First-principles data

formula; symmetry; method; remark; result
BiMoO₄Cl; #12; r²SCAN; -; "nearest neighbours (Mo–O) 1.74 Å; nearest neighbours (Bi–O) 2.23 Å; nearest neighbours (Bi–Cl) 2.63 Å"
InTi₃N₂; #194; r²SCAN; -; "width of hyperbolic range 0.00 eV; mean interband ε2 from 800 to 2500 nm 43"
Ca6PtAg5; Cmmm; r²SCAN; -; computed band gap 0.00 eV
Sc12Co6Sb; Im-3; r²SCAN; -; "log moment slope with log volume 6.20; hydrostatic bulk modulus 78.8 GPa"
RbTlCaCl₄; #107; r2SCAN shifted to the HSE06 gap with spin–orbit coupling; -; "onset of direct absorption at 1 per μm 5.04 eV; computed onset above band gap 0.01 eV; onset of direct absorption at 10 per μm 5.14 eV; direct absorption at 589 nm 0.00 per μm; efficiency of an ideal solar cell 0.5 μm thick by direct absorption 0.0 %"
HfPd₉Cu₂; #123; r²SCAN; -; "nearest neighbours (Pd–Cu) 2.69 Å; nearest neighbours (Pd–Pd) 2.72 Å; nearest neighbours (Hf–Pd) 2.78 Å"
CsNpS₂; #194; r2SCAN+rVV10; -; "sizes of spin moments (with spin-orbit coupling, Np) 3.51 μB; net spin moment (with spin-orbit coupling) 3.88 μB per formula unit"
Ni₆PtSb; #225; r2SCAN with spin–orbit coupling; -; spin magnetisation 0.44 T
Hf3Zr2Ni2; C2/m; r²SCAN; -; "mean Bader charge (Hf) 0.70 e; mean Bader charge (Zr) 0.93 e; mean Bader charge (Ni) -1.98 e"
BaPbAl₄O₈; #44; r²SCAN; -; "electrons per atom (filled shells, Al 3p) 0.7; band centre from the valence band top (filled shells, Al 3p) -3.53 eV; electrons per atom (filled shells, O 2p) 5.2; band centre from the valence band top (filled shells, O 2p) -2.37 eV"
Fe₆Si₅; #12; r²SCAN; -; "electrons per atom (filled shells, Fe 3d) 6.9; band centre from the Fermi level (filled shells, Fe 3d) -2.76 eV; electrons per atom (filled shells, Si 3p) 2.9; band centre from the Fermi level (filled shells, Si 3p) -4.77 eV"
CsLiInBr3; P21/m; r2SCAN+rVV10 shifted to the HSE06 gap; -; "onset of direct absorption at 1 per μm 4.04 eV; computed onset above band gap 0.37 eV; onset of direct absorption at 10 per μm 4.20 eV; direct absorption at 589 nm 0.00 per μm; efficiency of an ideal solar cell 0.5 μm thick by direct absorption 0.1 %"
C₁₃H₂₂N₂O₂; #2; r2SCAN with spin–orbit coupling; -; "valence spin splitting 0.00 meV; valence spin splitting coefficient α 0.00 eV Å; conduction spin splitting 0.00 meV; conduction spin splitting coefficient α 0.00 eV Å"
C₉H₁₁N₃O₂; #9; r2SCAN+rVV10; -; "mean Bader basin volume (C) 9.7 Å³; mean Bader basin volume (H) 5.5 Å³; mean Bader basin volume (O) 15.7 Å³; mean Bader basin volume (N) 13.8 Å³"
Sc2Zr3Zn3; Immm; r²SCAN; -; formation energy -0.23 eV per atom
K₂HoBiS₄; #10; HSE; 4f levels left out; computed band gap 2.84 eV